| compound | symmetry | theory | result |
|---|---|---|---|
| Sc5Rh6In | Cmmm | r2SCAN meta-GGA | unscreened plasma energy of the conduction electrons 3.25 eV; lowest plasmon energy 11.80 eV; −ε′/ε″ (633 nm) 0.35; solar absorptance at zero transmittance 43 %; daylight transmission at 10 nm thickness 40 %; hyperbolic spectral bandwidth Δ(ħω) 0.00 eV |
| Mg14NiSn | Amm2 | r2SCAN meta-GGA | interband ε2 at 0.5 eV 145; interband ε2 at 0.75 eV 95; interband ε2 at 1 eV 74; interband ε2 at 1.25 eV 59; interband ε2 at 1.5 eV 40; interband ε2 at 2 eV 18 |
| Ba2GaSn2 | C2/m | r2SCAN meta-GGA | mean atomic volume 34.0 Å^3/atom |
| Ba2Be2UO6 | R-3m | r²SCAN+U | mean atomic volume 14.7 Å^3/atom |
| Na2U(PO4)2 | P-3 | HSE06 hybrid DFT | calculated Eg (direct) 3.59 eV |
| MnNiRuGa | F-43m | r2SCAN meta-GGA | G-modulus 91.4 GPa; Young's modulus 237 GPa; Poisson's ratio 0.30; ρ 9.25 g/cc; bulk modulus under hydrostatic loading 194 GPa; universal elastic anisotropy index 0.63 |
| Cs2RbCoH6 | Fm-3m | r2SCAN meta-GGA | K0 24 GPa |
| Ca3Pd7Ge4 | C2/m | r2SCAN meta-GGA | unscreened plasma energy of the conduction electrons 3.14 eV; unscreened plasma energy (minimum over polarisation directions) 2.78 eV; lowest plasmon energy 13.18 eV; −ε′/ε″ (633 nm) 0.30; solar absorptance at zero transmittance 40 %; daylight transmission at 10 nm thickness 30 % |